Calculated properties

TiMoSe4 (space group P-6m2), As substituting for Se (next to 3 Mo), 25% As by RPBE => near-Fermi-level density of states (DOS, window half-width ≈ 0.4 eV) 0.630 states/eV per atom